Simulation summary

We ran r2SCAN + spin-orbit coupling on electrons in Na2SnGe2O6(OH)2 (space group P-1) and found that its thermoelectric power (TEP) at 900 K with doping of 1e+18 per cubic centimetre is -524 uV/K, its thermoelectric power (TEP) at 900 K with doping of 1e+19 per cubic centimetre is -327 uV/K and its thermoelectric power (TEP) at 900 K with doping of 1e+20 per cubic centimetre is -146 uV/K.
We ran r2SCAN + spin-orbit coupling on electrons in tetragonal double perovskite Sr2CaWO6 and found that its thermoelectric power (TEP) at 900 K with doping of 1e+18 per cubic centimetre is -760 uV/K, its thermoelectric power (TEP) at 900 K with doping of 1e+19 per cubic centimetre is -562 uV/K, its thermoelectric power (TEP) at 900 K with doping of 1e+20 per cubic centimetre is -365 uV/K and its thermoelectric power (TEP) at 900 K with doping of 1e+21 per cubic centimetre is -178 uV/K.